First-principles data

We ran r2SCAN ΔSCF on r2SCAN+rVV10 geometries on a C atom (in C3H9Al; bonded to 3 H and Al; C-Al 2.03 Å) of the adsorbed product of the step O-SiMe3* + Al2Me6 → O-Al2Me5* + SiMe4 (earlier: SiMe3(NMe2) binds at O-H and loses NMe2 as HNMe2) on low-cristobalite SiO₂ (101) facet terminated by single silanols at 4.9/nm² (adsorption density 0.61 nm⁻²) (remark: not checked against measurements; the product may have lower forms) and found that its core-level C 1s binding-energy shift (relative to C bonded to 3 H and Al in gaseous Al2Me6) is 0.48 eV, its initial-state part of the C 1s shift (relative to C bonded to 3 H and Al in gaseous Al2Me6) is 1.36 eV and its final-state (screening) part of the C 1s shift (relative to C bonded to 3 H and Al in gaseous Al2Me6) is -0.88 eV.